First-principles data

compound & space group & theory & result \\
\hline
LiLaGe₂ & Pnma & HSE06+SOC & undoped Seebeck coefficient (300 K) 4 μV/K; undoped Seebeck coefficient (600 K) 5 μV/K \\
ordered CdTe₀.₂S₀.₈ & I-4m2 & HSE06+SOC & undoped Seebeck coefficient (a, 600 K) -461 μV/K; undoped Seebeck coefficient (c, 600 K) -1091 μV/K \\
2H-tungsten(IV) selenide & - & HSE06+SOC & undoped Seebeck coefficient (600 K) -166 μV/K \\
HgCd₂O₃ & Imm2 & HSE06+SOC & undoped Seebeck coefficient (300 K) -399 μV/K; undoped Seebeck coefficient (600 K) -191 μV/K; undoped Seebeck coefficient (900 K) -133 μV/K \\